First-principles data

compound & space group & functional & remark & result \\
\hline
ordered AgAlS$_{0.5}$Se$_{1.5}$ & #5 & r²SCAN+rVV10 & doubtful & harmonic average of the effective mass of holes over crystal directions 0.607 m_0 \\
ordered Cs$_{0.5}$Rb$_{0.5}$PbF$_3$ & #6 & hybrid DFT (HSE06) & doubtful & harmonic average of the effective mass of holes over crystal directions 3.359 m_0 \\
Zn2Cd2SSe2Te & P1 & DFT (r2SCAN) & - & harmonic average of the effective mass of holes over crystal directions 0.279 m_0; modulus of rigidity (Hill average) 21.35 GPa; Hill Young's modulus E$_H$ 56.86 GPa; frequency of the highest optical mode at Γ in the computed cell 285.5 cm⁻¹; enthalpy of mixing ΔH$_{mix}$ from the I-4 end members Zn$_4$SSe$_2$Te and Cd$_4$SSe$_2$Te 4.096 meV/atom; Poisson's ratio ν$_H$ in the Hill approximation 0.332 \\
SnZrBr$_6$ & #148 & WC & - & harmonic average of the effective mass of holes over crystal directions 1.254 m_0 \\